Task: estimate the r2SCAN result for intermetallic Er$_2$MnIr$_3$ (space group P6$_3$/mmc, No. 194).
Answer: E$_{form}$ of the lowest-energy stoichiometric antisite pair 0.64 eV

Q: What does r2SCAN give for the potassium copper zirconium selenide KCuZrSe$_3$ (space group Cmcm, No. 63)?
A: The E$_{form}$ of the lowest-energy stoichiometric antisite pair is 2.03 eV.